DFT results

- aqueous Ge(OGeH3)(OH)2-OGeH3 + HF + H3O⁺ reaction (Ge–O cleavage, GeO2 cluster model), 3 further explicit waters, etchant at 1 mol/L, its parts already together, associative path: PBE0-D3(BJ)/SMD//B3LYP-D4 (remark: this method missed its lab check) Δ‡G at 25 °C (greatest increase from the reactants or any preceding local minimum) 33.7 kJ/mol, log10 of the pseudo-first-order Eyring rate constant per bond in s⁻¹ at 25 °C and 1 mol/L preassociated etchant 6.9